First-principles data

Compound & Symmetry & Functional & Result \\
\hline
tetragonal Zr$_{3}$TaPd$_{12}$ & P4/mmm, no. 123 & DFT (r2SCAN) & site moments (Ta) 0.31 μB \\
cubic SrCu$_{3}$Rh$_{4}$O$_{12}$ & Im-3, no. 204 & DFT (r2SCAN) & site moments (Cu) -0.03 μB; site moments (Rh) 0.14 μB; site moments (O) 0.03 μB \\
orthorhombic La$_{2}$Co$_{3}$ & Fdd2, no. 43 & DFT (r2SCAN) & site moments (La) -0.20 μB \\
orthorhombic Fe$_{2}$CoSn$_{3}$ & Cmmm, no. 65 & DFT (r2SCAN) & site moments (Fe) 2.69 μB; site moments (Co) 1.66 μB \\
N₄PuSr₃ & Fmm2 & DFT (r2SCAN) & site moments (Pu) 2.10 μB \\
cubic Cr$_{2}$FeAl & F-43m, no. 216 & DFT (r2SCAN) & site moments (Fe) 0.74 μB \\
rhombohedral Cr$_{6}$C$_{3}$N & R3, no. 146 & DFT (r2SCAN) & site moments (N) -0.03 μB \\
Li₃S₆Sc₂U & C2/m & DFT (r2SCAN) & site moments (Sc) 0.09 μB; site moments (U) 2.39 μB \\
monoclinic InTiVI$_{6}$ & C2, no. 5 & r²SCAN+U+rVV10 & site moments (Ti) 1.02 μB; site moments (V) 2.67 μB \\
Ni5Zn & Pmmn & DFT (r2SCAN) & site moments (Zn) -0.03 μB \\
monoclinic K$_{3}$CmAs$_{2}$S$_{8}$ & C2/c, no. 15 & r²SCAN+rVV10 & site moments (Cm) 6.73 μB \\
orthorhombic EuSeO$_{3}$ & Pnma, no. 62 & DFT (r2SCAN) & site moments (Eu) 6.76 μB \\